Simulation summary

Ti5Si3 (P63/mcm) by mBEEF -> density of states N(E) averaged over approximately EF ± 0.4 eV 0.641 states/eV per atom
SrCaCuGe2Si (No. 69) by HSE12s -> density of states N(E) averaged over approximately EF ± 0.4 eV 0.161 states/eV per atom
Nb2Si3C5 (No. 156), substitutional antimony impurity at the silicon site (site 3 of 3), 8.33% Sb by HSE06 -> density of states N(E) averaged over approximately EF ± 0.4 eV 0.248 states/eV per atom
Hf3ZrCN2 (No. 160), substitutional oxygen impurity at the nitrogen site (next to 6 Hf), 1 in 8 by r2SCAN+rVV10 -> density of states N(E) averaged over approximately EF ± 0.4 eV 0.441 states/eV per atom
Y-Au-Al compound YAu6Al (No. 12) by HSE12 -> density of states N(E) averaged over approximately EF ± 0.4 eV 0.229 states/eV per atom
strontium magnesium zinc silicide (SrMgZn2Si2) (No. 12) by r2SCAN -> density of states N(E) averaged over approximately EF ± 0.4 eV 0.140 states/eV per atom
Y-Sc-Ru-Bi compound Y3Sc3RuBi2 (No. 157), substitutional cadmium impurity at the bismuth site, 1 in 6 by HSE06 (remark: doubtful: the average over energy may be far from the value at the Fermi level itself, and can even change the other way) -> density of states N(E) averaged over approximately EF ± 0.4 eV 0.581 states/eV per atom
ScPtGe (Pnma) by SOGGA -> density of states N(E) averaged over approximately EF ± 0.4 eV 0.432 states/eV per atom
nickel niobium germanide (NiNbGe2) (No. 129), neutral nickel self-interstitial, 32-atom cell by PBEsol (remark: doubtful: the average over energy may be far from the value at the Fermi level itself, and can even change the other way) -> density of states N(E) averaged over approximately EF ± 0.4 eV 0.597 states/eV per atom
titanium chromium carbide (Ti3CrC4) (No. 166) by HISS -> density of states N(E) averaged over approximately EF ± 0.4 eV 0.186 states/eV per atom, spin polarization near the Fermi level 57.16 %, largest local magnetic moment (spin contribution) 2.361 μ_B
CaMg8Al4 (C2/m), neutral Mg interstitial, 26-atom cell by revTPSS -> density of states N(E) averaged over approximately EF ± 0.4 eV 0.397 states/eV per atom
Hf-Au compound HfAu5 (No. 12) by HSE06 -> density of states N(E) averaged over approximately EF ± 0.4 eV 0.344 states/eV per atom
calcium silver nitride (Ca6Ag16N) (No. 229), neutral missing silver atom (6-fold site), 46-atom cell by LDA -> density of states N(E) averaged over approximately EF ± 0.4 eV 0.370 states/eV per atom
Sr-Au-Ag-Zn compound Sr2Au4AgZn3 (No. 21), substitutional cobalt impurity at the zinc site (5-fold site), 1 in 9 by LDA -> density of states N(E) averaged over approximately EF ± 0.4 eV 0.479 states/eV per atom, spin polarization near the Fermi level -20.37 %, total spin magnetic moment of the cell 1.444 μ_B, largest local magnetic moment (spin contribution) 1.475 μ_B
yttrium palladium gold boride (YPd3AuB) (No. 191) by r2SCAN -> density of states N(E) averaged over approximately EF ± 0.4 eV 0.371 states/eV per atom
Ti3TaC2 (P63/mmc), neutral Ti-on-Ta antisite, 48-atom cell by r2SCAN -> density of states N(E) averaged over approximately EF ± 0.4 eV 0.581 states/eV per atom
Ga2Al4N5As (No. 8), substitutional oxygen impurity at the nitrogen site (site 2 of 5), 1 in 10 by LDA -> density of states N(E) averaged over approximately EF ± 0.4 eV 0.099 states/eV per atom
Fe-Co compound Fe11Co (No. 187) by HSE06 -> density of states N(E) averaged over approximately EF ± 0.4 eV 0.821 states/eV per atom
T′-phase La2CuO4, substitutional niobium impurity at the lanthanum site, 1 in 10 by vdW-DF3-opt2 -> density of states N(E) averaged over approximately EF ± 0.4 eV 0.093 states/eV per atom
ordered Hf0.375Ti0.625N (No. 166), substitutional oxygen impurity at the nitrogen site (site 3 of 4), 4.17% O by PBEsol -> density of states N(E) averaged over approximately EF ± 0.4 eV 0.375 states/eV per atom
titanium cobalt arsenide (TiCoAs) (No. 62), substitutional vanadium impurity at the titanium site, 1 in 8 by r2SCAN -> density of states N(E) averaged over approximately EF ± 0.4 eV 0.527 states/eV per atom, spin polarization near the Fermi level 7.89 %, total spin magnetic moment of the cell 0.773 μ_B, largest local magnetic moment (spin contribution) 1.543 μ_B
L12 Pt3In (Pm-3m), Y substituting for In, 12.5% Y by r2SCAN -> density of states N(E) averaged over approximately EF ± 0.4 eV 0.661 states/eV per atom
NaCl-type GaTe by r2SCAN+SOC (remark: doubtful) -> density of states N(E) averaged over approximately EF ± 0.4 eV 0.461 states/eV per atom
V3SnO8 (P2), Bi substituting for V (site 2 of 3), 1 in 6 by MS0 -> density of states N(E) averaged over approximately EF ± 0.4 eV 0.088 states/eV per atom, spin polarization near the Fermi level 82.73 %, total spin magnetic moment of the cell 4 μ_B, largest local magnetic moment (spin contribution) 1.706 μ_B
Ta3Nb5P8 (Cm) by r2SCAN+SOC -> density of states N(E) averaged over approximately EF ± 0.4 eV 0.193 states/eV per atom
Pd3Bi (Pmma), Mg substituting for Bi (site 2 of 2), 1 in 8 by r2SCAN+D3(BJ) -> density of states N(E) averaged over approximately EF ± 0.4 eV 0.467 states/eV per atom
Mg-Au-In compound Mg12AuIn3 (No. 123), substitutional lead impurity at the indium site (site 1 of 2), 1 in 6 by PBEsol -> density of states N(E) averaged over approximately EF ± 0.4 eV 0.418 states/eV per atom
Ti4TaNb3C8 (C2/m) by r2SCAN+D3(BJ)-ATM -> density of states N(E) averaged over approximately EF ± 0.4 eV 0.295 states/eV per atom
Ca3Zn2As4 (C2/m), Ga substituting for Zn, 1 in 8 by r2SCAN -> density of states N(E) averaged over approximately EF ± 0.4 eV 0.098 states/eV per atom
Ti4InSiC2 (No. 187), substitutional boron impurity at the carbon site, 1 in 8 by HSE03+SOC -> density of states N(E) averaged over approximately EF ± 0.4 eV 0.316 states/eV per atom
W5MoIr5Cu (Pm), Re substituting for W (site 5 of 5), 1 in 10 by LDA -> density of states N(E) averaged over approximately EF ± 0.4 eV 0.588 states/eV per atom
Ca-Cu-Bi compound CaCuBi2 (No. 129) by r2SCAN+SOC (remark: doubtful) -> density of states N(E) averaged over approximately EF ± 0.4 eV 0.409 states/eV per atom